Calculated properties

We ran r2SCAN+U on orthorhombic CrLi₅Cl₈ in Cmmm, orthorhombic and found that its mean Bader basin volume (Li) is 3.6 Å³, its mean Bader basin volume (Cr) is 9.1 Å³ and its mean Bader basin volume (Cl) is 29.7 Å³. When triclinic YNaP₂Se₆ in P1̄, triclinic is calculated with r2SCAN+rVV10, the mean Bader basin volume (Na) is 10.3 Å³, the mean Bader basin volume (Y) is 15.5 Å³, the mean Bader basin volume (P) is 14.4 Å³ and the mean Bader basin volume (Se) is 32.6 Å³. We ran r2SCAN on tetragonal W₅NbTa₂ in I4/mmm, tetragonal and found that its mean Bader basin volume (Ta) is 14.6 Å³, its mean Bader basin volume (Nb) is 13.6 Å³ and its mean Bader basin volume (W) is 17.9 Å³. When Ta3Rh4Pd in Pmma is calculated with r2SCAN, the mean Bader basin volume (Ta) is 13.4 Å³, the mean Bader basin volume (Rh) is 16.5 Å³ and the mean Bader basin volume (Pd) is 15.3 Å³. When hexagonal TiZrAs₂ in P6₃mc, hexagonal is calculated with r2SCAN, the mean Bader basin volume (Zr) is 14.4 Å³, the mean Bader basin volume (Ti) is 10.5 Å³ and the mean Bader basin volume (As) is 25.3 Å³. When monoclinic Al₂CaSiO₆ in P2₁/c, monoclinic is calculated with r2SCAN, the mean Bader basin volume (Ca) is 11.3 Å³, the mean Bader basin volume (Al) is 3.4 Å³, the mean Bader basin volume (Si) is 2.8 Å³ and the mean Bader basin volume (O) is 14.2 Å³. When rhombohedral GaPd₆Sr₂As in R3̄m, rhombohedral is calculated with r2SCAN, the mean Bader basin volume (Sr) is 20.5 Å³, the mean Bader basin volume (Pd) is 22.9 Å³, the mean Bader basin volume (Ga) is 14.7 Å³ and the mean Bader basin volume (As) is 17.9 Å³. When Ni8Ge2Si in Immm is calculated with r2SCAN, the mean Bader basin volume (Ni) is 11.0 Å³, the mean Bader basin volume (Ge) is 12.7 Å³ and the mean Bader basin volume (Si) is 11.1 Å³. When orthorhombic Sn₅In₆Sr in Immm, orthorhombic is calculated with r2SCAN, the mean Bader basin volume (Sr) is 20.9 Å³, the mean Bader basin volume (In) is 27.6 Å³ and the mean Bader basin volume (Sn) is 29.2 Å³. We ran r2SCAN+rVV10 on K2SrPbCl6 in P21/c and found that its mean Bader basin volume (K) is 21.8 Å³, its mean Bader basin volume (Sr) is 18.5 Å³, its mean Bader basin volume (Pb) is 23.9 Å³ and its mean Bader basin volume (Cl) is 36.8 Å³. We ran r2SCAN on tetragonal Ag₂Zr₃Hf in P4mm, tetragonal and found that its mean Bader basin volume (Hf) is 19.6 Å³, its mean Bader basin volume (Zr) is 18.8 Å³ and its mean Bader basin volume (Ag) is 24.0 Å³. When Co4IrGa5 in P4/mmm is calculated with r2SCAN, the mean Bader basin volume (Co) is 12.0 Å³, the mean Bader basin volume (Ir) is 17.7 Å³ and the mean Bader basin volume (Ga) is 11.1 Å³. When trigonal ZrMnBr₆ in P3̄1c, trigonal is calculated with r2SCAN+U+rVV10, the mean Bader basin volume (Mn) is 12.1 Å³, the mean Bader basin volume (Zr) is 12.6 Å³ and the mean Bader basin volume (Br) is 35.8 Å³. We ran r2SCAN on tetragonal Ru₅NbSi₄ in P4/mmm, tetragonal and found that its mean Bader basin volume (Nb) is 13.7 Å³, its mean Bader basin volume (Ru) is 15.7 Å³ and its mean Bader basin volume (Si) is 9.5 Å³. When Cs2RbOCl in Cmcm is calculated with r2SCAN+rVV10, the mean Bader basin volume (Cs) is 38.3 Å³, the mean Bader basin volume (Rb) is 29.3 Å³, the mean Bader basin volume (O) is 20.7 Å³ and the mean Bader basin volume (Cl) is 35.6 Å³. When MnScInTe3 in Cmcm is calculated with r2SCAN+rVV10, the mean Bader basin volume (Mn) is 14.8 Å³, the mean Bader basin volume (Sc) is 12.0 Å³, the mean Bader basin volume (In) is 28.5 Å³ and the mean Bader basin volume (Te) is 39.7 Å³.